Calculated properties

With DFT-r2SCAN, we obtain for Ru at the Σ19 symmetric tilt grain boundary of bcc Mo with boundary plane (116) and tilt axis [1-10] (one solute atom per 0.61 nm²) (remark: this method missed its lab check) a segregation energy from a substitutional site in bulk Mo (negative if bound) (most stable site) of -1.17 eV.